Simulation summary

When a neutral germanium-site vacancy (site 1 of 3) in ordered Ge1.5Si1.5N4 [Pm] (calculated in a cell of 28 atoms) is calculated with DFT-PBEsol, the mean outward NN displacement Δr around the defect is -0.050 angstrom and the largest host-atom relaxation distance is 0.168 angstrom.